Calculated properties

| compound | space group | method | result |
|---|---|---|---|
| GdUH₂I₄ | P-6m2 | r2SCAN+rVV10 | mean Gd Bader volume 16.9 Å3; mean U Bader volume 21.2 Å3; mean H Bader volume 8.1 Å3; mean I Bader volume 41.6 Å3 |
| La₆BiSb₃As₂ | C2/m | r2SCAN+rVV10 | As 4s projected DOS at the Fermi level (states/eV per As atom) 0.00; As 4p projected DOS at the Fermi level (states/eV per As atom) 0.033 |
| ZnCrSF₅ | P1 | r2SCAN+U | effective mass of electrons at an angle of 11° to [01−1] 7.1 mₑ; effective mass of electrons at an angle of 6° to [1−1−1] 26 mₑ; effective mass of electrons at an angle of 14° to [110] 28 mₑ |
| CsSrSbCl₆ | P312 | r2SCAN meta-GGA | r2SCAN Eg w/o SOC 3.84 eV |
| hexagonal Laves phase ZrV₂ | - | r2SCAN meta-GGA | resistivity–mean free path product along the worst axis 17.7 ×10⁻¹⁶ Ω m²; transport spin polarization Pt 26 % |
| Ca₃Hf₂TaN₆ | C2/m | r2SCAN meta-GGA | resistivity–mean free path product along the worst axis 34.2 ×10⁻¹⁶ Ω m² |
| NiPt | Cmm2 | r2SCAN meta-GGA | average Ni Bader charge 0.33 e; average Pt Bader charge -0.33 e |
| Ba₂SnSe₂S₂ | P2₁/m | r2SCAN+rVV10 shifted to the HSE06 gap | calculated E_onset − Eg 0.10 eV; E_onset (direct absorption, α = 10/μm) 3.58 eV; direct-transition absorption coefficient α(589 nm) 0.00 per μm; ideal PCE at 0.5 μm absorber thickness (direct transitions only) 8.1 % |
| Hf₂RhAl₃ | P6₃/mmc | r2SCAN meta-GGA | mean Hf Bader volume 16.2 Å3; mean Rh Bader volume 29.4 Å3; mean Al Bader volume 12.7 Å3 |
| Sr₃CeTi₄O₁₂ | Pm | r2SCAN+U | average Sr Bader charge 1.62 e; average Ce Bader charge 2.16 e; average Ti Bader charge 2.30 e; average O Bader charge -1.35 e |
| La₂Ir₄As₃P | P-4m2 | r2SCAN meta-GGA | reflectance at 450 nm 41 %; reflectance at 550 nm 46 %; reflectance at 633 nm 48 %; reflectance at 650 nm 47 % |
| Sc₂ZrZn₈ | Immm | r2SCAN meta-GGA | N(EF) 0.48 per eV per atom |
| sodium tetrachloroberyllate | Pnma | r2SCAN meta-GGA | EFG tensor eigenvalue Vzz for Be -0.051 ×10²¹ V/m²; EFG asymmetry parameter η at the Be site 0.64; Be NQCC (absolute value) 0.066 MHz; position of the highest-frequency peak in the beryllium NQR spectrum 0.035 MHz |
| MnRh₄AgGa₂ | P4/mmm | r2SCAN meta-GGA | formation enthalpy -0.44 eV per atom |
| NiRhP₆ | C2/m | r2SCAN meta-GGA | N(EF) 0.39 per eV per atom |
| Pd₃Ag₃Au₂ | Pmmm | r2SCAN meta-GGA | C44 62.9 GPa; C55 65.3 GPa; C66 46.0 GPa |